Task: estimate the PET-OMat-S+D3(BJ) (machine-learned potential) result for P(In)⁰ (site 2 of 6) in AsIn₆N₄P [#156] (36-atom supercell, referenced to the pure elements).
Answer: formation energy E_f 0.71 eV

Q: What does r2SCAN give for V(Ca)⁰ (next to 4 Ca and 12 Ni) in Ca₃LaNi₈ [#160] (36-atom supercell, referenced to the pure elements)?
A: The formation energy E_f is 0.76 eV.

Q: What does r2SCAN+SOC give for a neutral Y vacancy in Mg3Y3Au2Ga [P-62m] (27-atom cell, from the pure elements) (remark: doubtful: it includes the strain energy of another functional's geometry)?
A: The formation energy E_f is 2.88 eV.

Task: estimate the r2SCAN+D3(BJ) result for Pd(Te)⁰ (3-fold site) in Pd₂Te₃ [#166] (35-atom cell, Pd-rich growth conditions).
Answer: formation energy E_f 0.17 eV

Task: estimate the PBEsol result for a neutral O vacancy (site 2 of 3) in BaGaP2O8 [C2/m] (36-atom cell, from the pure elements).
Answer: formation energy E_f -0.77 eV

Task: estimate the r2SCAN result for Al(Sc)⁰ in AlSc₂Zn₃ [#194] (36-atom supercell, referenced to the pure elements).
Answer: formation energy E_f 1.15 eV

Q: What does rMS-RPBEl give for Al(Ni)⁰ in AlCoFeNi [#216] (32-atom supercell, referenced to the pure elements) (remark: doubtful: it includes the strain energy of another functional's geometry)?
A: The formation energy E_f is 0.89 eV.

Q: What does r2SCAN give for a neutral Mn vacancy (12-fold site) in TiMn12 [C2/m] (26-atom cell, Ti-rich)?
A: The formation energy E_f is 1.83 eV.